Crystal, Symmetry, Theory, Result
tetragonal ordered Mg0.8Zn0.2Pd, No. 123, r2SCAN, reflectance trough wavelength 400 nm; R at the reflectance dip 44 %
orthorhombic Cu2Si, No. 63, r2SCAN, CIELAB lightness L* 83; color coordinate a* 0.00; CIELAB b* 0.00; CIELAB chroma C* 0.00
La2CdO2S2, P42/nmc, r2SCAN, electron mass m* in the basal (ab) plane 0.40 m₀; me* along c 1.0 m₀
rhombohedral HfMn2, No. 166, r2SCAN, average interband dielectric loss factor ε″ over the 800–2500 nm band 36
tetragonal Hf4ZnGe, No. 124, r2SCAN, mean Bader effective charge QB of Hf 0.75 e; mean Bader effective charge QB of Zn -1.38 e; mean Bader effective charge QB of Ge -1.61 e
orthorhombic C12H12NaO12Sm, No. 20, r2SCAN+rVV10, ΔEf -0.98 eV per atom
monoclinic C4H12Br4Se2Te, No. 14, r2SCAN+rVV10, bulk modulus B0 11 GPa
orthorhombic Ti3VNi2, No. 51, r2SCAN, absolute value of the nuclear quadrupole coupling constant of nickel 5.47 MHz; highest Ni NQR frequency 2.82 MHz
orthorhombic Cs2Ni3Te4, No. 69, r2SCAN+rVV10, VB1–VB2 splitting 0.43 eV
hexagonal Ti5CuGa3, No. 193, r2SCAN, Ti 3d PDOS at EF (states/eV/Ti atom) 1.10; Cu 3d PDOS at EF (states/eV/Cu atom) 0.15; Ga 4s PDOS at EF (states/eV/Ga atom) 0.008; Ga 4p PDOS at EF (states/eV/Ga atom) 0.18
triclinic Sr2YF8, No. 2, HSE06, calculated band-gap energy 2.43 eV
monoclinic KBiCuBr5, No. 15, r2SCAN+rVV10, mean Bader effective charge QB of K 0.86 e; mean Bader effective charge QB of Bi 1.49 e; mean Bader effective charge QB of Cu 0.57 e; mean Bader effective charge QB of Br -0.59 e